{"formula": "SiO2 layer on the (110) surface of silicon", "case": "Si atom (bonded to 2 O at 1.60 to 1.61 Å, 1 Cl at 2.03 Å and 1 Si at 2.32 Å; bonded to the added Cl; 1.3 Å into the amorphous SiO2 from the interface) at a Si dangling bond (backed by two O and one Si) with added Cl (charge 0; 1.8 Å into the amorphous SiO2 from the interface) in a stack", "xc": "PBEsol ΔSCF on HSE06 geometries", "remark": "atoms' shifts narrowly missed their lab check; one small model of the interface; the frozen core made Si's shifts 12% too large in test molecules; includes this model's interface dipole", "silicon 2p core-electron binding energy relative to its average inside the Si with the defect absent [eV]": 2.31, "ΔE_init(Si 2p) relative to the mean binding energy inside the defect-free Si [eV]": 1.16, "final-state relaxation part of the Si 2p chemical shift vs. the average line inside defect-free silicon [eV]": 1.15}
{"formula": "SiO2 layer on the (1-100) surface of GaN", "case": "Si atom (bonded to 3 O at 1.65 to 1.67 Å and 1 Si at 2.44 Å; 1.3 Å from the defect's centre; 5.7 Å into the amorphous SiO2 from the interface) at an O vacancy (charge 0; 5.5 Å into the amorphous SiO2 from the interface) in a stack", "xc": "r2SCAN ΔSCF on HSE06 geometries", "remark": "atoms' shifts narrowly missed their lab check; one small model of the interface; the frozen core made Si's shifts 12% too large in test molecules", "Si 2p BE shift (reference: mean peak position inside the amorphous SiO2, defect absent) [eV]": -0.18}